Computed values

compound, space group, system, functional, remark, result
SnGe3Si8, No. 156, "neutral V_Ge defect (site 2 of 3), 36-atom cell", PW91, doubtful, total magnetic moment per cell 0.000 Bohr magnetons
Ga2CS, No. 156, "neutral V_Ga defect (3-fold site), under +2% of biaxial strain in the (0001) plane (on the ordered crystal's own axes), 36-atom cell", PBE+D3, doubtful, total magnetic moment per cell 0.500 Bohr magnetons; maximum local spin moment 0.117 Bohr magnetons
diamond (carbon), -, "P_C defect, 1 in 54", GGA-PBE, doubtful, total magnetic moment per cell 0.097 Bohr magnetons; maximum local spin moment 0.009 Bohr magnetons
Ga3Al3PAs5, No. 156, "Ge_As defect (site 5 of 5), 1 in 20", DFT-LDA, "doubtful: the moment doesn't fit the electron count, so bands are partly filled on this k-mesh", total magnetic moment per cell 0.555 Bohr magnetons; maximum local spin moment 0.080 Bohr magnetons
Na2NiTiO4, No. 10, "neutral Ni_Na defect (site 2 of 2), 32-atom cell", vdW-DF-C09, -, total magnetic moment per cell 9 Bohr magnetons
CdZnS2, No. 36, "Sb_Cd defect, under -2% of biaxial strain in the (10-10) plane (on the ordered crystal's own axes), 12.5% Sb", GGA-PBEsol, doubtful, total magnetic moment per cell 0.408 Bohr magnetons; maximum local spin moment 0.096 Bohr magnetons
AlGaMgO4, No. 160, "neutral Mg_Al defect, 28-atom cell", GGA-PBE, -, total magnetic moment per cell 0.955 Bohr magnetons; maximum local spin moment 0.073 Bohr magnetons
Cd2MnS3, No. 156, "Cl_S defect (next to 3 Cd and 1 Mn), 1 in 12", GGA-PBE, "not the ground state; doubtful: the moment doesn't fit the electron count, so bands are partly filled on this k-mesh", total magnetic moment per cell 19.13 Bohr magnetons; maximum local spin moment 4.109 Bohr magnetons
spinel CdCr2S4, Fd-3m, "Co substituting for Cr, 12.5% Co", GGA-PBEsol, -, total magnetic moment per cell 21 Bohr magnetons; maximum local spin moment 2.687 Bohr magnetons
CdHgS2, No. 160, "neutral V_Cd defect, 28-atom cell", r²SCAN, "doubtful: the moment doesn't fit the electron count, so bands are partly filled on this k-mesh", total magnetic moment per cell 0.777 Bohr magnetons; maximum local spin moment 0.099 Bohr magnetons
W4Se5Te3, No. 156, "I_Te defect (site 2 of 3), 1 in 9", vdW-DF-cx, doubtful, total magnetic moment per cell 0.012 Bohr magnetons; maximum local spin moment 0.002 Bohr magnetons
Li7TaO6, No. 146, "N_O defect (6-fold site), 16.7% N", GGA-PBE, -, total magnetic moment per cell 1 Bohr magnetons; maximum local spin moment 0.261 Bohr magnetons
titanium dioxide (TiO2), No. 180, "Br_O defect, 16.7% Br", rSCAN, -, total magnetic moment per cell 1 Bohr magnetons; maximum local spin moment 0.315 Bohr magnetons
lithium zinc germanate (Li2ZnGeO4), No. 7, "N_O defect (site 3 of 4), 12.5% N", GGA-PBE, -, total magnetic moment per cell 1 Bohr magnetons; maximum local spin moment 0.277 Bohr magnetons
tetragonal perovskite BTO, -, "neutral V_O defect (2-fold site), 40-atom cell", PBEsol+U, -, total magnetic moment per cell 2 Bohr magnetons; maximum local spin moment 0.360 Bohr magnetons
Mo4Se4TeS3, No. 8, "Sb_Se defect (site 1 of 4), 1 in 8", PBE+D3(BJ), "doubtful: the moment doesn't fit the electron count, so bands are partly filled on this k-mesh", total magnetic moment per cell 0.623 Bohr magnetons; maximum local spin moment 0.064 Bohr magnetons